{"compound": "BiGa₂SbO₈", "space_group": "Cmmm, no. 65", "method": "r2SCAN + spin-orbit coupling", "valence-band spin splitting [meV]": 0.00, "k-linear spin-splitting coefficient of the valence band [eV Å]": 0.00, "spin-orbit-induced spin splitting in the conduction band [meV]": 0.00, "CB spin-splitting coefficient α [eV Å]": 0.00}
{"compound": "cesium strontium tantalum oxide (CsSrTaO₄)", "space_group": "P2₁/m, no. 11", "method": "r2SCAN + spin-orbit coupling", "valence-band spin splitting [meV]": 0.00, "k-linear spin-splitting coefficient of the valence band [eV Å]": 0.00, "spin-orbit-induced spin splitting in the conduction band [meV]": 0.00, "CB spin-splitting coefficient α [eV Å]": 0.00}
{"compound": "Tl₂CdBr₂Cl₂", "space_group": "Ama2, no. 40", "method": "r2SCAN + spin-orbit coupling", "valence-band spin splitting [meV]": 3, "k-linear spin-splitting coefficient of the valence band [eV Å]": 0.12, "spin-orbit-induced spin splitting in the conduction band [meV]": 150, "CB spin-splitting coefficient α [eV Å]": 0.75}
{"compound": "BaMg2H6", "space_group": "P4/mmm", "method": "r2SCAN + spin-orbit coupling", "valence-band spin splitting [meV]": 0.00, "k-linear spin-splitting coefficient of the valence band [eV Å]": 0.00, "spin-orbit-induced spin splitting in the conduction band [meV]": 0.00, "CB spin-splitting coefficient α [eV Å]": 0.00}